DFT results

When Ba2AcSbO6 in C2/m is calculated with r²SCAN, the shortest Sb–O distance is 2.00 Å, the shortest Ac–O distance is 2.44 Å and the shortest Ba–O distance is 2.73 Å.
We ran r2SCAN+rVV10 on C11H10Cl2N2O9 in P21212 and found that its shortest H–N distance is 1.02 Å, its shortest C–H distance is 1.08 Å, its shortest C–O distance is 1.22 Å, its nearest-neighbour spacing d(C–C) is 1.38 Å and its shortest O–Cl distance is 1.45 Å.
When Ba$_{2}$NiSi$_{3}$ in Fmmm, no. 69 is calculated with r²SCAN, the average net Bader charge per Ba atom is 1.22 e, the average net Bader charge per Ni atom is -0.59 e and the average net Bader charge per Si atom is -0.61 e.
When Ta$_{2}$MoAu in P4/mmm, no. 123 is calculated with r²SCAN, the free-carrier plasma frequency is 4.74 eV, the rms Fermi velocity ⟨v_F²⟩^(1/2) is 4.58 ×10⁵ m/s, the ρλ is 10.5 ×10⁻¹⁶ Ω m², the smallest principal plasma frequency is 4.71 eV, the highest plasma frequency ω$_{p}$ in any direction is 4.80 eV and the ρλ product along the best axis is 10.4 ×10⁻¹⁶ Ω m².
We ran r2SCAN+U on BaMgCo$_{2}$F$_{8}$ in P$\bar{1}$, no. 2 and found that its Ba 5p orbital occupancy per atom is 5.9, its occupied Ba 5p band center relative to the valence band maximum is -10.41 eV, its Co 3d orbital occupancy per atom is 7.1, its occupied Co 3d band center relative to the valence band maximum is -2.23 eV, its F 2p orbital occupancy per atom is 5.8 and its occupied F 2p band center relative to the valence band maximum is -3.52 eV.
We ran r2SCAN+rVV10 on La$_{6}$CoPt$_{2}$Br$_{3}$ in C2/m, no. 12 and found that its Pt 5d orbital occupancy per atom is 8.8, its centre of gravity of the occupied Pt 5d states with respect to the Fermi energy is -4.01 eV, its Br 4p orbital occupancy per atom is 5.4 and its centre of gravity of the occupied Br 4p states with respect to the Fermi energy is -5.84 eV.
When Ni$_{5}$RhPt$_{6}$ in Immm, no. 71 is calculated with r²SCAN, the density of states at the Fermi energy is 0.87 per eV per atom.
When Y$_{3}$InN$_{2}$ in P6$_{3}$/mmc, no. 194 is calculated with r²SCAN, the free-carrier plasma frequency is 3.88 eV, the rms Fermi velocity ⟨v_F²⟩^(1/2) is 5.75 ×10⁵ m/s, the ρλ is 19.6 ×10⁻¹⁶ Ω m², the smallest principal plasma frequency is 1.08 eV, the highest plasma frequency ω$_{p}$ in any direction is 4.69 eV and the ρλ product along the best axis is 13.5 ×10⁻¹⁶ Ω m².
When Ba$_{3}$Ga$_{2}$Sn$_{2}$ in Immm, no. 71 is calculated with r²SCAN, the interband contribution to ε$_{2}$ at 3 eV is 11 and the interband contribution to ε$_{2}$ at 5 eV is 5.5.
When CsNpWO6 in Imma is calculated with r2SCAN+U, the Cs 5p orbital occupancy per atom is 6.0, the occupied Cs 5p band center relative to the valence band maximum is -7.56 eV, the Np 6d orbital occupancy per atom is 1.6, the occupied Np 6d band center relative to the valence band maximum is -3.96 eV, the Np 5f orbital occupancy per atom is 3.5 and the occupied Np 5f band center relative to the valence band maximum is -1.63 eV.
When Ag$_{3}$Au$_{2}$Zn$_{4}$ in C2/m, no. 12 is calculated with r²SCAN, the density of states at the Fermi level with spin-orbit coupling is 0.25 per eV per atom.
We ran r²SCAN on Sc$_{3}$IrO in R$\bar{3}$c, no. 167 and found that its density of states at the Fermi energy is 0.90 per eV per atom.